modified-fluorite RuO2 by LAK (remark: doubtful: it includes the strain energy of another functional's geometry) → energy relative to the rutile phase 92.67 meV per atom
MgF2 [Imma, orthorhombic], input structure in space group C2/m by DFT (PBEsol) (remark: doubtful: it includes the strain energy of another functional's geometry) → energy relative to the rutile phase 126.2 meV per atom
MgH2 [Pa-3] by LAK → energy relative to the rutile phase 50.98 meV per atom
fluorite IrO2 by MACE-MPA-0 (machine-learned potential) → energy relative to the rutile phase 364.4 meV per atom
α-PbO2-type SnO2 [Pbcn, orthorhombic] by DFT (PBE) → energy relative to the rutile phase 18.68 meV per atom
GeO2 [I41/amd] by MACE-MPA-0 (machine-learned potential) → energy relative to the rutile phase 51.34 meV per atom
TiO2 [Pnma] by Buckingham (force field) → energy relative to the rutile phase 343.8 meV per atom